Simulation summary

Ce (111)/scheelite-type LiYF₄ (112) by r²SCAN+rVV10 (remark: this method failed a lab check: a work of adhesion's change between two substrates) → work of separation 0.730 J/m², interfacial work of adhesion (bounded above by 2γ of the metal) 0.729 J/m², angle of contact 119 °
tetragonal MgF₂ (110)/tetragonal NiF₂ (110) interface by r²SCAN+rVV10 → work of separation 1.80 J/m², shortest film–substrate distance 1.96 Å, interfacial dipole -0.139 eV
monoclinic V₂O₅ (001)/tetragonal LuVO₄ (100) interface by r²SCAN+rVV10 → work of separation 0.503 J/m², shortest film–substrate distance 2.45 Å, interfacial dipole -0.576 eV
C2/m Ga2O3(100) on C2/c CaGa4O7(100) by r²SCAN+rVV10 → work of separation 1.42 J/m², shortest film–substrate distance 1.92 Å, interfacial dipole -0.854 eV
rutile RuO₂ (110)/tetragonal CuAl₂ (101) interface, fit 2 by r²SCAN+rVV10 → work of separation 3.09 J/m², shortest film–substrate distance 1.76 Å, junction contact potential 1.05 eV
P42/mnm SnO2(110) on Pmc21 AlGaN2(010) [wurtzite (10-10)] by r²SCAN+rVV10 → work of separation 1.35 J/m², shortest film–substrate distance 1.84 Å, interfacial dipole 1.02 eV
fluorite CaF₂ (110)/cubic Y₂O₃ (110) interface by r²SCAN+rVV10 → work of separation 2.01 J/m², shortest film–substrate distance 2.22 Å, interfacial dipole -0.0998 eV
cubic SrCl₂ (111)/rhombohedral GeSb₂Te₄ (0001) interface by r²SCAN+rVV10 → work of separation 0.174 J/m², shortest film–substrate distance 3.62 Å, interfacial dipole 0.109 eV
bcc W (110)/cubic RhSi (110) interface by r²SCAN+rVV10 → work of separation 4.08 J/m², shortest film–substrate distance 2.38 Å, junction contact potential -0.106 eV
R-3m Sb(0001) on P-3m1 MgBr2(0001), fit 2 by r²SCAN+rVV10 (remark: this method failed a lab check: work of separation) → work of separation 0.170 J/m²
cubic NaCl (100)/scheelite-type SrZnF₄ (001) interface by r²SCAN+rVV10 → work of separation 0.669 J/m², shortest film–substrate distance 2.19 Å, interfacial dipole -0.553 eV
rhombohedral Ba₃As₂O₈ (011̄2)/tetragonal BaTiO₃ (110) interface by r²SCAN+rVV10 → work of separation 1.19 J/m², shortest film–substrate distance 2.59 Å, interfacial dipole -0.00150 eV
Pnma ZrPtGe(001) on Fm-3m NaCl(100), fit 2 by r²SCAN+rVV10 (remark: this method failed a lab check: work of separation) → work of separation 0.596 J/m²
tetragonal ZnF₂ (100)/tetragonal AlInP₂ (100) [zincblende (110)] interface, fit 2 by r²SCAN+rVV10 → work of separation 1.71 J/m², shortest film–substrate distance 1.76 Å, interfacial dipole -0.873 eV
monoclinic Sr₂Ru₃O₁₀ (100)/cubic ScS (100) interface by r²SCAN+rVV10 → work of separation 3.71 J/m², shortest film–substrate distance 1.85 Å, junction contact potential 1.42 eV
cubic RbF (100)/monoclinic Ba₂ZnO₃ (001) interface by r²SCAN+rVV10 → work of separation 0.647 J/m², shortest film–substrate distance 2.60 Å, interfacial dipole -2.00 eV
P4/nmm PrOI(001) on Pc Ag2ZnSiS4(010) by r²SCAN+rVV10 → work of separation 0.232 J/m², shortest film–substrate distance 3.63 Å, interfacial dipole -0.140 eV
Pnma SrNbO3(101) on Pm-3m NbRh3(100), fit 3 by r²SCAN+rVV10 → work of separation 3.88 J/m², shortest film–substrate distance 2.16 Å, junction contact potential -2.57 eV
tetragonal YSi₂ (001)/rock-salt MgO (100) interface by r²SCAN+rVV10 (remark: this method failed a lab check: work of separation) → work of separation 0.480 J/m²
cubic PbS (100)/cubic PbSe (100) interface by r²SCAN+rVV10 → work of separation 0.717 J/m², shortest film–substrate distance 2.99 Å, interfacial dipole 0.0441 eV
bcc Mo (100)/rock-salt MgO (100) interface by r²SCAN+rVV10 (remark: this method failed a lab check: work of separation) → work of separation 0.992 J/m²
delafossite PtCoO₂ (0001)/cubic SrMg (111) interface, fit 4 by r²SCAN+rVV10 → work of separation 4.47 J/m², shortest film–substrate distance 1.99 Å, junction contact potential 4.84 eV
Pm-3m KMgF3(110) on Fm-3m BaSe(100) by r²SCAN+rVV10 → work of separation 0.433 J/m², shortest film–substrate distance 2.63 Å, interfacial dipole 0.211 eV
Fd-3m MgAl2O4(110) on P213 ZrOS(110) by r²SCAN+rVV10 → work of separation 1.92 J/m², shortest film–substrate distance 1.79 Å, interfacial dipole -0.914 eV